DFT results

compound, case, method, remark, quadrupole coupling C_Q of ¹⁷O [MHz]
glassy InGaZnO4, "O atom (bonded to 2 In and 2 Ga; 3.44 Å from the defect) at interstitial H (charge -1; as a hydroxyl; nearest metals In at 2.6 Å, Zn at 2.6 Å, Ga at 2.7 Å, Ga at 2.8 Å and In at 3.0 Å)", LAK on r²SCAN geometries, "such values missed their lab check; a learned potential made the glass; metals trap two of the electrons, and in HSE06 such forms are almost never as stable as charge +1; includes a lasting rearrangement of the glass", 2.20